Formula, Symmetry, System, Functional, Remark, Result
Ag3Pd2, P4/mmm, -, LDA, -, ρ_calc 11.62 g/cc; average nearest-neighbor distance 2.708 Å; a-axis length 3.196 Å; length of lattice vector c 15.02 Å; mean first-shell distance ⟨R⟩ for the Ag site 2.773 Å
CoNiSi4, P4/mmm, -, SevenNet-0 (machine-learned potential), -, lowest Γ-point phonon frequency excluding acoustic modes (imaginary reported as negative) 103.5 1/cm
Ga3AlN4, P3m1, +3% biaxial strain in the (0001) plane, GFN1-xTB (tight binding), -, volume per atom 13 Å3/atom
SSe3W2, -, 2D sheet, PW91, doubtful, CBM effective mass 0.44 m_e